First-principles data

Compound, Space group, Case, Method, (−1/+1) defect level above the top of the valence band [eV], (−1/+1) defect level below the bottom of the conduction band [eV]
BiAsO4, P21/c, "F on O's site, site 4e at 0.16 0.5 0.24", r2SCAN with HSE06 band edges, 2.69, 2.12